DFT results

unsupported (011) nanosheet comprising 8 cationic layers of m-ZrO2 (P21/c), NH substituted for O on both faces, 3 per face per 38 Å² cell
functional: r2SCAN+rVV10
remark: not checked against measurements
cation layer 1–2 spacing change vs. bulk (layer 1 at surface, avg. of both sides): -11.3 %
cation layer 2–3 spacing change vs. bulk (layer 1 at surface, avg. of both sides): 1.5 %
cation layer 3–4 spacing change vs. bulk (layer 1 at surface, avg. of both sides): -0.4 %
cation layer 4–5 spacing change vs. bulk (layer 1 at surface, avg. of both sides): 0.4 %

unsupported (-101) nanosheet comprising 16 cationic layers of m-Hf0.5Zr0.5O2 (P21/c), interleaved Hf and Zr atomic planes, adsorbate-free
functional: r2SCAN+rVV10
remark: this method missed its lab check
cation layer 1–2 spacing change vs. bulk (layer 1 at surface, avg. of both sides): -9.6 %
cation layer 2–3 spacing change vs. bulk (layer 1 at surface, avg. of both sides): -1.7 %
cation layer 3–4 spacing change vs. bulk (layer 1 at surface, avg. of both sides): 1.1 %
cation layer 4–5 spacing change vs. bulk (layer 1 at surface, avg. of both sides): -0.8 %
cation layer 5–6 spacing change vs. bulk (layer 1 at surface, avg. of both sides): -0.2 %
cation layer 6–7 spacing change vs. bulk (layer 1 at surface, avg. of both sides): 0.1 %

a free-standing (001) film of 6 cation layers cut from polar orthorhombic (Pca21) HfO2, polar axis c, with 1 H2O taken up on each face per 26 Å² cell, faces named by its polarization as cut
functional: r2SCAN+rVV10
remark: not checked against measurements; the film left that phase as it relaxed, and what it became depends on the search
percentage change from bulk in the separation of cation layers 1 and 2 (labelled from the positively polarised face): -8.8 %
percentage change from bulk in the separation of cation layers 2 and 3 (labelled from the positively polarised face): 12.1 %
percentage change from bulk in the separation of cation layers 3 and 4 (labelled from the positively polarised face): -9.0 %
percentage change from bulk in the separation of cation layers 4 and 5 (labelled from the positively polarised face): 12.1 %
percentage change from bulk in the separation of cation layers 5 and 6 (labelled from the positively polarised face): -8.8 %